Calculated properties

formula, space group, theory, result
ScRu₂Si, "P4/mmm, #123", r²SCAN, Fermi-level density of states 0.44 per eV per atom
BaMgTe2O7, Ama2, r2SCAN shifted to the HSE06 gap, direct-transition absorption onset at α = 1 × 10⁴ cm⁻¹ 4.15 eV; calculated offset of the absorption onset above the band gap 0.34 eV; direct-transition absorption onset at α = 10 × 10⁴ cm⁻¹ 4.87 eV; direct-transition absorption coefficient α(589 nm) 0.00 per μm; maximum theoretical PV efficiency for a 0.5-micrometer-thick absorber (direct absorption only) 0.0 %
Na₃NpO₄(OH)₂·6H₂O, "C2/c, #15", r2SCAN+rVV10, atomic volume 9.1 Å³/atom
CsLi₂I₂Cl, "Cmcm, #63", r2SCAN+rVV10, atomic volume 33.7 Å³/atom
KCuMgS₂, "P2/c, #13", r²SCAN, distance between the nearest copper and sulfur atoms 2.13 Å; distance between the nearest magnesium and sulfur atoms 2.48 Å; distance between the nearest potassium and sulfur atoms 3.27 Å
FrCu3S2, P-3m1, r2SCAN+rVV10 shifted to the HSE06 gap, n∞ 2.19; ion-clamped dielectric constant 4.80; refractive index at a wavelength of 589 nm 2.38; long-wavelength Δn 0.247; birefringence at a wavelength of 589 nm 0.409; Abbe value 6.5
LaAg5Al7, Imm2, r²SCAN, La 5d PDOS at EF (states/eV/La atom) 0.63; La 4f PDOS at EF (states/eV/La atom) 0.085; Ag 4d PDOS at EF (states/eV/Ag atom) 0.047; Al 3p PDOS at EF (states/eV/Al atom) 0.22
Cu₃Ag₂In₈, "Cmmm, #65", r²SCAN, atomic volume 21.1 Å³/atom